one-shot HSE06 on r²SCAN+rVV10 orbitals and geometries predicts that a slab model of the monoclinic ZrO$_{2}$ (-111) surface (P21/c, free-standing, 5 cation layers) (2 H$_{2}$O adsorbed on each surface per 44 Å² cell) (remark: this method missed its lab check; sensitive to the arrangement of H; the k-mesh can miss a band edge) has an E$_{vac}$ − E$_{VBM}$(bulk) averaged over both surfaces of 7.35 eV.
r²SCAN+rVV10 predicts that a free-standing (001) film of 6 cation layers cut from monoclinic (P21/c) Hf0.5Zr0.5O2 (Hf and Zr in alternate planes, 2×1 cell, bare) (remark: the same calculation in HSE06 missed its lab check; the k-mesh can miss a band edge) has an ionization energy from the bulk VBM at the surface with the higher vacuum level of 8.27 eV and a bulk-referenced ionization potential on the side with the lower vacuum level of 7.79 eV.
one-shot HSE06 on r²SCAN+rVV10 orbitals and geometries predicts that a free-standing (100)-oriented film of polar orthorhombic HfO$_{2}$ (Pmn21, 3 cation layers thick) (bare slab, Miller indices for a 3.4 × 5.1 × 3.8 Å cell) (remark: this method missed its lab check; it may have no barrier to the lower form; only metastable; the k-mesh can miss a band edge) has an E$_{vac}$ − E$_{VBM}$(bulk) averaged over both surfaces of 6.74 eV.